DFT results

| Formula | Symmetry | System | Method | Remark | Result |
|---|---|---|---|---|---|
| 4H-SiC | P63mc | Cl on C's site next to interstitial F, 4H polytype, charge +2, on the C site with 4 Si at 1.89 Å | r2SCAN | such values missed their lab check | initial-state C 1s binding-energy shift from the perfect crystal (one atom 2.7 Å from the defect's centre) 0.59 eV; initial-state C 1s binding-energy shift from the perfect crystal (one atom 2.8 Å from the defect's centre, the lower in value of 2 sorts there) 0.59 eV; initial-state C 1s binding-energy shift from the perfect crystal (mean over 2 atoms 2.8 Å from the defect's centre, the higher in value of 2 sorts there) 0.71 eV; initial-state C 1s binding-energy shift from the perfect crystal (one atom 3.1 Å from the defect's centre) 1.03 eV; initial-state C 1s binding-energy shift from the perfect crystal (one atom 3.2 Å from the defect's centre, the lower in value of 2 sorts there) 1.04 eV; initial-state C 1s binding-energy shift from the perfect crystal (one atom 3.2 Å from the defect's centre, the higher in value of 2 sorts there) 1.11 eV |
| sapphire (aluminum oxide) | - | Re at the Al position | r2SCAN with HSE06 band edges | such peaks were too low in GaN | emission peak if radiative (hole capture at charge 0) 3.72 eV |
| amorphous indium-gallium oxide (1:1 In:Ga) | - | O atom (bonded to 2 In and 1 Ga; 3.77 Å from the defect) at an O vacancy (charge 0; the missing O was bonded to 1 In and 2 Ga; nearest metals Ga at 1.6 Å, In at 2.2 Å, Ga at 3.1 Å, Ga at 3.7 Å and In at 3.8 Å) | r2SCAN | not checked against measurements; a learned potential made the glass; with the core hole its sign may differ | initial-state O 1s binding-energy shift (relative to its element's mean in the defect-free film) 0.16 eV; initial-state O 1s binding-energy shift (relative to the same atom without the defect) -0.02 eV |
| amorphous WO3 with 4.1 OH per nm² (a model of tungsten's native oxide) versus amorphous SiO2 with 4.1 OH per nm² | - | initial uptake of bis(acetylacetonato)dicarbonylruthenium with no inhibitor, precursor at 10 Pa | transition-state theory on HSE06-D3(BJ)//r2SCAN+rVV10 (no better than guessing on published processes) | r2SCAN+rVV10 missed its lab check on sticking probabilities; first steps on ideal surfaces, not a film's selectivity; one patch of a glass that a learned potential made; the limits are for a further step that takes 1 s or no time; the slab has a lower form; this approach missed its lab check on selectivity; uptake on SiO2 is rough; uptake on oxidised W may be too high | lower limit of log10 of the uptake rate on oxidised W over that on SiO2 (150 °C) 3.4; upper limit of log10 of the uptake rate on oxidised W over that on SiO2 (150 °C) 10.3 |
| polycrystalline RhAl (CsCl structure) interconnect line with a 1 nm insulating liner | - | trench twice as deep as wide, 295 K, diffuse walls, grain length a third of the conductor's width | r2SCAN + a Boltzmann-Landauer line model | not checked against measurements; some of the line model's inputs missed their lab checks; the grain boundaries' resistance may not be converged | resistance per length (12 nm wide trench) 6190 Ω/μm |
| amorphous In-Zn oxide (In:Zn = 1:1) | - | Zn atom (bonded to 4 O at 1.93 to 2.07 Å), defect-free, quenched sample 3 | r2SCAN with semicore states | such values missed their lab check; a learned potential made the glass | quadrupole coupling C_Q of ⁶⁷Zn 15.8 MHz |
| the gas-phase reaction SnCl3(SMe) → SnCl3 + SMe | - | - | ωB97M(2)//PBE0-D3(BJ) | not checked against measurements | bond dissociation enthalpy at 298 K 273.4 kJ/mol |
| dissociation of an isolated GaF(NH2) molecule into Ga(NH2) and F⁻ upon capture of a free electron | - | - | PBE0-D3(BJ)//ωB97X-D3(BJ) | not checked against measurements | thermochemical threshold energy at 0 K 0.25 eV |
| Zr2Ga3 | Fdd2 | r²SCAN meta-GGA geometry, axes labelled b, a, c from longest to shortest | r2SCAN + SOC + Boltzmann transport with a constant mean free path | the same calculation in r2SCAN missed its lab check | ordinary weak-field Hall coefficient at 295 K (negative if electron-like) (field along a) 3.46 ×10⁻¹⁰ m³/C; ordinary weak-field Hall coefficient at 295 K (negative if electron-like) (field along b) 1.28 ×10⁻¹⁰ m³/C; ordinary weak-field Hall coefficient at 295 K (negative if electron-like) (field along c) 9.13 ×10⁻¹⁰ m³/C; ordinary weak-field Hall coefficient at 295 K (negative if electron-like) (averaged over directions) 4.62 ×10⁻¹⁰ m³/C |
| self-trapped holes (a peroxide at charge +2) in amorphous In-Ga oxide (In:Ga = 2:1) | - | charge +2, as a peroxide ion, with O bonded to In at 2.16 Å, Ga at 2.24 Å, In at 2.33 Å, and O bonded to In at 2.14 Å, In at 2.25 Å | r2SCAN | a learned potential made the glass | O-O bond length 1.471 Å; highest harmonic wavenumber of the defect's atoms, with the host held 901 cm-1; mean Bader charge of that O -0.70 e |
| CuAl2 | I4/mcm | Ge migration by the vacancy mechanism, on Al's site, paired with a vacancy of Al, rich limits set by the pure elements or spontaneous vacancies, ignoring other compounds | RPBE on r2SCAN geometries | the same calculation in r2SCAN missed its lab check; diffusion in real samples may be far faster | activation energy of diffusion with equilibrium vacancies (Cu-rich) 1.57 eV; activation energy of diffusion with equilibrium vacancies (Al-rich) 1.80 eV |
| wurtzite AlN(0001) film sandwiched between O-terminated RuO2(101) electrodes under short-circuit conditions | - | 8 cation planes thick, rutile RuO2 strained to fit the film, single domain, planes counted from the interface that the polarization points away from | r2SCAN+rVV10 | not checked against measurements; an electrode reconstructed; an interface reacted | density of states at the Fermi level in cation plane 7 0.0017 per eV per cation; density of states at the Fermi level in cation plane 8 0.014 per eV per cation |
| dissociation of adsorbed I2 to 2 adsorbed I atoms on the Si termination of tetragonal WSi2(112) | - | - | r2SCAN+rVV10//rev-vdW-DF2 | not checked against measurements | reaction energy (each species adsorbed separately) -2.21 eV |
| amorphous HfO2 surface with an OH density of 6.7 nm⁻² | - | 1,2,4-triazole adsorbed, supercell area of 1.19 nm² | transition-state theory on ωB97M-V//r2SCAN+rVV10 | not checked against measurements; one patch of a glass that a learned potential made | Arrhenius activation energy of molecular desorption (250 °C) 1.48 eV; log10 of the rate constant of molecular desorption in s⁻¹ (150 °C) -0.3; log10 of the rate constant of molecular desorption in s⁻¹ (250 °C) 3.1; log10 of the rate constant of molecular desorption in s⁻¹ (350 °C) 5.3; log10 of the rate constant of molecular desorption in s⁻¹ (450 °C) 7.0 |
| CsCl-type NiAl(110) / one sheet of 2H-TaS2 / CsCl-type NiAl(110) junction | - | bottom-up order, 4:5:4 commensurate surface cells, strain magnitude ≤ 1.4%, twist of 25° then 25° between successive close-packed rows, sheet zigzag rows taken as its close-packed rows | r2SCAN+rVV10 | the same calculation in r2SCAN missed its lab check; an idealized interface | work of adhesion (between the 2H-TaS2 and the upper NiAl) 1.36 J/m² |
| copper | Fm-3m | N bound to a monovacancy | PBEsol on rescaled r2SCAN geometries | not checked against measurements | log10 of the vacancies per host atom needed to trap half of the N (100 °C) -6.2; log10 of the vacancies per host atom needed to trap half of the N (400 °C) -3.9; log10 of the vacancies per host atom needed to trap half of the N (800 °C) -2.8 |
| tricarbonyl(1,3-cyclohexadiene)ruthenium adsorbed on α-cristobalite SiO2(101) with 2.4 OSiMe3 and 2.4 OH per nm² | - | molecularly adsorbed at 0.61 per nm² | RPBE-D3//r2SCAN+rVV10 | not checked against measurements; distant slab atoms move, so it may depend on the cell's size; one of several forms of this termination | adsorption energy (negative if bound) -0.57 eV |
| oxygen vacancy (V_O) close to the interface between amorphous HfO2 and amorphous Al2O3 | - | 1.9 Å into the amorphous Al2O3 from interface 1, total charge +1, reaction: H in the O vacancy → the vacancy + H on a nearby anion | HISS + transition-state theory with a kT/h prefactor | one path at one site in one model; not checked against measurements | log10 of the zero-point-corrected forward rate per second (at 125 °C) -32.6; log10 of the zero-point-corrected forward rate per second (at 400 °C) -13.8; log10 of the zero-point-corrected reverse rate per second (at 125 °C) -0.2; log10 of the zero-point-corrected reverse rate per second (at 400 °C) 5.4 |
| the gas-phase reaction GaMe2(OMe) → GaHMe2 + HCHO | - | - | transition-state theory on PBE0-D3(BJ) | not checked against measurements; the saddle lies below the separated products | log10 of the high-pressure rate constant in s⁻¹ (200 °C) -3.8; log10 of the high-pressure rate constant in s⁻¹ (300 °C) -0.9; log10 of the high-pressure rate constant in s⁻¹ (400 °C) 1.2 |
| tetragonal (P42/nmc) phase of HfO2 doped with Be on 6.25% of cation sites, with 3.12% of the O sites vacant for charge compensation | - | zero stress, one Hf30Be2O62 special quasirandom structure (SQS) | PBEsol | not checked against measurements; the tetragonal cell is distorted, and is tetragonal only on average | shortest edge of the pseudocubic cell 5.053 Å; middle edge of the pseudocubic cell 5.056 Å; longest edge of the pseudocubic cell 5.135 Å |
| the reaction Rh(CH3C(O)CHC(CH2)O)(CO)2* → Rh(CO)2* + CH3C(O)CHC(CH2)O* on Rh(111) | - | - | harmonic transition-state theory on rev-vdW-DF2 | this method missed its lab check on barriers; DFT didn't follow the whole path | log10 of the forward rate constant in s⁻¹ (200 °C) 3.4; log10 of the forward rate constant in s⁻¹ (300 °C) 5.2; log10 of the forward rate constant in s⁻¹ (400 °C) 6.5; log10 of the backward rate constant in s⁻¹ (300 °C, per site at unit coverages) 8.1 |
| gaseous Nb(SH)⁻ | - | quartet, anion of: (sulfanyl)niobium | ωB97X-D3(BJ) | a ground state's spin is unsure | Nb-S distance 2.411 Å |
| zinc-blende InP | F-43m | Pt on In's site, charge -1, no free-carrier scattering, 1e20 defects/cm³ | HSE06 (partly with r2SCAN force constants) + T-matrix and Boltzmann transport | the same calculation in r2SCAN missed its lab check on dopants that give free carriers; the defect's scattering is probably a little low; rough, as its electronic state depends on the k-points; the force constants are rough | mean phonon-defect scattering rate from the force-constant change alone (0.5 THz) 0.087 ns⁻¹; mean phonon-defect scattering rate from the force-constant change alone (1 THz) 2.4 ns⁻¹; mean phonon-defect scattering rate from the force-constant change alone (1.5 THz) 57 ns⁻¹; mean phonon-defect scattering rate from the force-constant change alone (2 THz) 58 ns⁻¹; mean phonon-defect scattering rate from the force-constant change alone (3 THz) 63 ns⁻¹ |
| cation–anion codoped Pca2₁ HfO2 (La on 6.25% of cation sites, F on 3.12% of anion sites) | - | σ = 0, Hf30La2O62F2 SQS (one configuration), monodomain, direction 1 = longest axis, direction 3 = +P defined from the fluorite structure | r2SCAN+rVV10 | not checked against measurements | elastic constant C11 362 GPa; elastic constant C22 393 GPa; elastic constant C33 385 GPa; elastic constant C23 137 GPa; elastic constant C13 113 GPa; elastic constant C12 148 GPa |
| gas-phase dissociative ionization e⁻ + ZnCl2(NHMe2) → ZnCl(NHMe2)⁺ + Cl + 2 e⁻ | - | - | ωB97M-V//ωB97X-D3(BJ) | not checked against measurements | thermochemical threshold energy at 0 K 10.51 eV |
| gas-phase reaction SeCl(NiPr2) → SeCl + NiPr2 | - | - | PBE0-D3(BJ) | not checked against measurements | bond dissociation enthalpy at 298 K 224.3 kJ/mol; reaction entropy at 298 K and 1 bar 177 J/(mol K) |
| iridium | Fm-3m | molybdenum replacing iridium at the intrinsic stacking fault on the (111) plane | r2SCAN | - | Bader charge of Mo (on the site nearest the fault plane) 1.22 e; distance from Mo to its nearest atom (on the site nearest the fault plane) 2.698 Å; Bader charge of Mo (far from the fault) 1.22 e; distance from Mo to its nearest atom (far from the fault) 2.702 Å; relaxation volume (far from the fault) 0.9 Å³ |
| amorphous oxide with a metal composition of In:Ga:Zn = 1:2:1 | - | interstitial H (charge 0; with a neutral H atom or a hole on O) | HSE06 on r2SCAN geometries | not checked against measurements; a learned potential made the glass; such forms are almost never the stable ones; some sites aren't minima in HSE06; some sites ionize in HSE06 | standard deviation of the whole ESR pattern from In, Ga and H hyperfine splittings (mean over 9 sites) 20.3 mT; standard deviation of the whole ESR pattern from In, Ga and H hyperfine splittings (lowest of 9 sites) 15.3 mT; standard deviation of the whole ESR pattern from In, Ga and H hyperfine splittings (highest of 9 sites) 27.2 mT; scatter (1σ) of the standard deviation of the whole ESR pattern from In, Ga and H hyperfine splittings (over 9 sites) 3.2 mT |
| gas-phase dissociative electron attachment e⁻ + LaMe2(OH) → LaMe2 + OH⁻ | - | - | PBE0-D3(BJ)//ωB97X-D3(BJ) | not checked against measurements | thermochemical threshold energy at 0 K 3.54 eV |
| zinc- and silicon-codoped wurtzite GaN, with 12.5% and 12.5% of cation sites occupied, respectively | - | zero stress, one Ga36Zn6Si6N48 special quasirandom structure (SQS) | r2SCAN | not checked against measurements | lattice constant a 3.163 Å; lattice constant c 5.154 Å |
| the aqueous equilibrium [Ru(H2O)6]³⁺ + C5HF6O2⁻ ⇌ [Ru(C5HF6O2)(H2O)4]²⁺ + 2 H2O | - | ligand, in any protonation state: hexafluoroacetylacetonate | ωB97M-V/C-PCM//B3LYP-D4 with no outer waters | the same calculation in ωB97M-V/SMD missed its lab check | log10 of the binding constant at 25 °C 21.7 |
| strontium- and germanium-codoped wurtzite AlN, with 4.17% and 4.17% of cation sites occupied, respectively | - | zero stress, one Al44Sr2Ge2N48 special quasirandom structure (SQS) | r2SCAN+rVV10 | - | volume per cation site 21.45 Å³; c/a ratio 1.603; mean internal parameter u 0.3819 |